Calculations on missing oxygen atom in amorphous In-Ti oxide with an In-to-Ti atomic ratio of 5:1 with HISS (remark: a learned potential made the glass; not checked against measurements; single trapped electrons weren't searched, and may be lower in hybrids; leaves out sites that trap nothing; some of its traps are shallow in r2SCAN, and may ionise in a larger cell) yield a standard deviation over sites of the transition level (+2/0) of 0.36 eV, a standard deviation over sites of the transition level (+2/0, after any downhill hop at each charge) of 0.32 eV and a standard deviation over sites of the transition level (+2/0, with both charges kept at one site) of 0.43 eV.